DFT results

monoclinic CuGeSSe [Pm]; rev-vdW-DF2; ⟨d⟩ from the Cu site to its 3 NNs 2.387 angstrom
monoclinic SnZnCu2La2 [Pc]; GGA-PBEsol; ⟨d⟩ from the Cu site to its 3 NNs 2.525 angstrom